DFT results

- CaLa2Ni2 (Cmmm, no. 65): MACE-MPA-0 (machine-learned potential) (remark: without LO-TO splitting) top zone-centre optical mode 117 cm-1
- SrCa2Zn2 (Cmmm, no. 65): DFT-PBEsol (remark: without LO-TO splitting) top zone-centre optical mode 175 cm-1
- Bi3SbTe2 (C2/c, no. 15): DFT-PBEsol (remark: without LO-TO splitting) top zone-centre optical mode 117 cm-1
- ScAgGe (P-6m2, no. 187): DFT-PBEsol (remark: without LO-TO splitting) top zone-centre optical mode 249 cm-1
- ordered TiTa0.5Nb1.5 (P-1, no. 2): PET-OMat-S (machine-learned potential) (remark: without LO-TO splitting) top zone-centre optical mode 201 cm-1
- Ir2CoNi (I-4m2): DFT-PBEsol (remark: without LO-TO splitting) top zone-centre optical mode 257 cm-1
- WTiSi2C4 (P3m1, no. 156): PET-MAD-S 1.6 (machine-learned potential) (remark: without LO-TO splitting) top zone-centre optical mode 859 cm-1
- Fe7Ga3 (C2/m, no. 12): DFT-PBEsol (remark: without LO-TO splitting) top zone-centre optical mode 295 cm-1
- KNaPdSe2 (Cmc2_1, no. 36): DFT-PBEsol (remark: without LO-TO splitting) top zone-centre optical mode 240 cm-1
- Cs2OsO2F4 (C2/m): DFT-PBEsol (remark: without LO-TO splitting) top zone-centre optical mode 927 cm-1
- Pd7CuP2 (I4/mmm, no. 139): PET-MAD-S 1.6 (machine-learned potential) (remark: without LO-TO splitting) top zone-centre optical mode 329 cm-1
- TiTe4 (P4/mcc, no. 124): MACE-MPA-0 (machine-learned potential) (remark: without LO-TO splitting) top zone-centre optical mode 213 cm-1
- Y3GeTe2 (Immm): DFT-PBEsol (remark: without LO-TO splitting) top zone-centre optical mode 208 cm-1
- LaCu2P2 (P4/nmm): DFT-PBEsol (remark: without LO-TO splitting) top zone-centre optical mode 336 cm-1
- Ru2ZnO6 (P4_2/mnm, no. 136): DFT-PBEsol (remark: without LO-TO splitting) top zone-centre optical mode 726 cm-1
- V4In2CN (P-3m1, no. 164): MACE-MPA-0 (machine-learned potential) (remark: without LO-TO splitting) top zone-centre optical mode 533 cm-1
- ZrSnSSe3 (Pm, no. 6): SevenNet-0+D3(BJ) (machine-learned potential) (remark: without LO-TO splitting) top zone-centre optical mode 291 cm-1
- Ca3Mg4 (P6_3/m, no. 176): PET-OMat-S (machine-learned potential) (remark: without LO-TO splitting) top zone-centre optical mode 198 cm-1
- Ba5Bi2O2 (C2/m, no. 12): MACE-MPA-0+D3(BJ) (machine-learned potential) (remark: without LO-TO splitting) top zone-centre optical mode 298 cm-1
- SrLaIn (P6_3/mmc, no. 194): PET-MAD-S 1.6 (machine-learned potential) (remark: without LO-TO splitting) top zone-centre optical mode 142 cm-1
- ScSbSe (P4/nmm, no. 129): DFT-PBEsol (remark: without LO-TO splitting) top zone-centre optical mode 256 cm-1
- Ti2TaNbC4 (P4mm, no. 99): DFT-PBEsol (remark: without LO-TO splitting) top zone-centre optical mode 671 cm-1
- Ba4Zn2In (R-3m, no. 166): PET-OMAD-S (machine-learned potential) (remark: without LO-TO splitting) top zone-centre optical mode 99 cm-1
- Ta8Cr (I4/mmm): MACE-MPA-0 (machine-learned potential) (remark: without LO-TO splitting) top zone-centre optical mode 185 cm-1